Calculated properties

Within HSE12, the (10-10) surface plane of hexagonal MnCu$_4$In (P6$_3$mc) (12.7 Å thin film) is found to have a calculated band gap of 0.00 eV. Within optPBE-vdW, Ti$_{\mathrm{Al}}$ (site 1 of 2) in D022 TaAl$_3$ (doped with 2.08% titanium) is found to have a density of states within about 0.4 eV of the Fermi level of 0.234 states/eV per atom. triclinic Sr$_2$Ni$_2$As$_2$N (P-1) was studied in r2SCAN+rVV10, where its density of states within about 0.4 eV of the Fermi level equals 0.587 states/eV per atom. Within MS0, monoclinic AgTeO$_3$ (P2$_1$/m) is found to have a calculated widest gap near the Fermi level of 1.600 eV and a calculated gap between filled and empty levels of 1.600 eV. Within HISS, the (100) surface plane of orthorhombic Cs$_3$VO$_2$S$_2$ (Imm2) (13.0 Å thin film) is found to have an ionization energy of 5.10 eV. monoclinic Rh$_2$Ga$_5$ (C2/c) was studied in PET-OMAD-S (machine-learned potential), where its volume equals 15.6 Å³/atom. Within PBEsol, the (001) surface plane of cubic LaCrF$_6$ (Fm-3m) (4.2 Å thin film) is found to have a largest spin moment on one atom of 2.381 μB. As$_{\mathrm{O}}$ (next to 1 Ti and 2 V) in tetragonal TiVO$_4$ (I4$_1$md) (1 in every 24 substituted) was studied in r2SCAN, where its density of states within about 0.4 eV of the Fermi level equals 0.217 states/eV per atom, its spin polarisation near the Fermi level equals 98.99 %, its net spin moment of the cell equals 9 μB and its largest spin moment on one atom equals 1.470 μB. The (10-10) surface of ZrNb2CN2 (P-3m1) (5.5 Å film) was studied in r2SCAN+SOC (remark: doubtful: it includes the strain energy of another functional's geometry), where its surface energy equals 2.43 J/m2. hexagonal BaIrGa$_2$ (P6$_3$/mmc) was studied in SevenNet-l3i5 (machine-learned potential), where its shear modulus (Hill average) equals 24.46 GPa, its Young's modulus (Hill average) equals 66.59 GPa, its elastic constant C11 equals 145.2 GPa, its elastic constant C12 equals 98.96 GPa, its elastic constant C13 equals 41.77 GPa and its elastic constant C33 equals 101.0 GPa. A thin (0001)-oriented layer of HfTa$_2$Nb$_2$ (slab thickness of about 10 Å, indexed in the ordered cell, Ta atoms nearest the surface replaced with Ti) was studied in PBEsol, where its work function equals 3.65 eV. Within rev-vdW-DF2, neutral V$_{\mathrm{Ga}}$ in rhombohedral La$_2$Ir$_3$Ga (R-3m) (supercell of 24 atoms) is found to have a density of states within about 0.4 eV of the Fermi level of 0.572 states/eV per atom. B$_{\mathrm{Ge}}$ in monoclinic Cu$_2$GeTe$_3$ (Cm) (1 in every 5 substituted) was studied in HSE06 (remark: doubtful: it includes the strain energy of another functional's geometry), where its substitution energy equals 1.19 eV. monoclinic Cd$_5$Pb$_3$Sn$_2$Se$_4$Te$_6$ (C2) was studied in r2SCAN (remark: doubtful: the gap is so narrow that the bands may be inverted), where its hole mass (harmonic mean over directions) equals 0.282 m_e. Within PBEsol, Ni substituting for Co (6-fold site) in YCo5 (P6/mmm) (3.33% Ni) is found to have a density of states within about 0.4 eV of the Fermi level of 1.445 states/eV per atom, a spin polarisation near the Fermi level of -65.71 %, a net spin moment of the cell of 39.87 μB and a largest spin moment on one atom of 1.469 μB. Within r2SCAN+D3(BJ), Bi$_{\mathrm{Sn}}$ (next to 4 S and 2 Te) in a sheet of Sn$_2$S$_3$Te (1 in every 12 substituted) is found to have a substitution energy of 1.16 eV.